First-principles data

* tetragonal TiIrRhAl (#119): r2SCAN+SOC formation energy -1.08 eV/atom
* rhombohedral Cd3BeS2Te2 (#160): r2SCAN formation energy -0.66 eV/atom
* tetragonal Ga2GeTe (#122): r2SCAN+D3(BJ) formation energy -0.23 eV/atom
* tetragonal Os4Al3Si (#123): LDA (remark: doubtful: it includes the strain energy of another functional's geometry) formation energy -0.43 eV/atom
* orthorhombic MgHfZnGa (#47): SCAN+rVV10 formation energy -0.34 eV/atom
* Ni5PtB6 (Cm): PBEsol formation energy -0.14 eV/atom
* monoclinic Ru2PtCuAl2 (#5): PBEsol formation energy -0.36 eV/atom
* tetragonal ScMn2Si2 (#139): r2SCAN (remark: doubtful) formation energy -0.59 eV/atom
* cubic Ti7Ge (#200): rVV10 formation energy -0.12 eV/atom
* orthorhombic ordered Hg0.6Zn0.4S (#44): PBEsol formation energy -0.44 eV/atom
* VCr3SeS5 (P1): MACE-MPA-0 (machine-learned potential) (remark: not the ground state) formation energy -0.72 eV/atom
* Si5GeP8 (R-3m): MACE-MPA-0 (machine-learned potential) formation energy 0.04 eV/atom
* hexagonal Cu6ZnAl (#187): HSE06 (remark: doubtful: it includes the strain energy of another functional's geometry) formation energy -0.12 eV/atom
* NaGaGeBrCl5 (P1): PBEsol formation energy -1.16 eV/atom
* orthorhombic AlBNSb (#25): r2SCAN formation energy -0.01 eV/atom
* CsRb2Na3Bi2 (R-3m): vdW-DF3-opt2 formation energy -0.38 eV/atom